Calculations on Ir5Zr3 (space group #65) with DFT (r2SCAN) yield a Drude plasma energy ħΩ_p of 3.95 eV, an rms electron group velocity at E_F of 4.82 ×10⁵ m/s, a product of resistivity and mean free path of 16.2 ×10⁻¹⁶ Ω m², a smallest principal plasma frequency of 3.79 eV, a Drude plasma energy (maximum over directions) of 4.24 eV and a product of resistivity and electron mean free path along the most favourable axis of 14.0 ×10⁻¹⁶ Ω m².

Calculations on Cs2As3 (space group Fmmm) with r2SCAN+rVV10 yield a V/N of 38.8 Å³ per atom.